Crystal & Symmetry & System & Theory & Computed smallest direct gap [eV] \\
\hline
SnGe2STe2 & Cm & (010) surface, 8.4 Å film & PW91 & 1.005 \\
ordered InP$_{0.5}$As$_{0.5}$ & R3m & (11-20)-oriented surface, t$_{film}$ = 10.7 Å & DFT-HSE06 & 1.420 \\
Hg$_2$CdTe$_3$ & Imm2 & (010)-oriented surface, t$_{film}$ = 20.8 Å & revPBE+D3(BJ) & 0.602 \\
ZnSrNF & P4/nmm & (100)-oriented surface, t$_{film}$ = 3.7 Å & DFT-PBEsol & 0.965 \\